Computed values

optB88-vdW run on monoclinic SnPb4SeTe4 (space group C2/m, #12) (remark: doubtful: it includes the strain energy of another functional's geometry) finished: E_mix (ref. Pb5SeTe4 and Sn5SeTe4, both C2/m) = -1.100 meV per atom